First-principles data

Within HSE, the Ga_{Si} defect in zircon-type ZrSiO4 (remark: the host's gap may be too narrow; not checked against measurements) is found to have a transition level above valence band (0/-1) of 0.71 eV and a transition level below conduction band (0/-1) of 5.75 eV.

Within r²SCAN, interstitial H near the interface of HfO2 on Ge(001) (0.1 Å into the Ge from interface 2, the lower (001) face of Ge against HfO2, bonded to 1 O at charge +1, bonded to 1 O at charge -1, Fermi level at the VBM of Ge, against H2 molecules) (remark: one site in one model; includes a wider rearrangement of the stack; its depth differs with its charge; not checked against measurements) is found to have a formation energy (charge +1) of -1.79 eV.